compound	symmetry	system	method	remark	highest-frequency Γ mode without LO–TO splitting [cm-1]
tetragonal Mg2Y	I4/mmm	-	HSE06 hybrid DFT	without LO-TO splitting	228
trigonal Au2CrO2	P-3m1	+1% biaxial strain parallel to (0001)	DFT (PBEsol)	without LO-TO splitting	551
tetragonal Y3ScAu4	P4/mmm	-	DFT (PBEsol)	without LO-TO splitting	212
hexagonal CaZnGe	P6_3/mmc	-	DFT (PBEsol)	without LO-TO splitting	239
AlAsSe3	C2/m	-	r²SCAN+D3(BJ)	without LO-TO splitting	399
tetragonal BeCN2	I-42d	-	DFT (PBEsol)	without LO-TO splitting	2167
Zn2Hg2Se3Te	P3m1	-	SevenNet-l3i5 (machine-learned potential)	without LO-TO splitting	193
monoclinic CH5NO2	Pc	3 GPa	HSE06+D3(BJ)	without LO-TO splitting	3328
tetragonal Mg3SnS4	P4/mmm	under +3.6% shear between [100] and [001]	r2SCAN meta-GGA	without LO-TO splitting	317
WC-type zirconium monosulfide	-	+2% (10-10) biaxial strain, out-of-plane dimension fixed	DFT (PBEsol)	without LO-TO splitting	310
rhombohedral RhAl3S6	R-3	uniaxial strain ∥ [0001]: +1.6%, transverse dimensions constant	DFT (PBEsol)	without LO-TO splitting	392
cubic silver thiophosphate	P-43m	+1% biaxial strain parallel to (111)	HSE06 hybrid DFT	without LO-TO splitting	500
tetragonal LaTaN2S	P4mm	-	PET-OMat-S (machine-learned potential)	without LO-TO splitting	575
rhombohedral Hg2Zn3SSe4	R3m	-	Stillinger-Weber (force field)	without LO-TO splitting	408
tetragonal MnGaGe	P4/nmm	under +0.75% shear between [110] and [001]	DFT (PBEsol)	without LO-TO splitting	278
fct iron platinum	-	3 GPa	DFT-LDA	without LO-TO splitting	247